Calculations on β-Ga2Se3 (Cc) (-1% biaxial strain in the (100) plane) with PBE yield a longest distance from Se to its first shell of neighbours of 2.509 Å and a strain normal to the (100) plane of 0.373 %.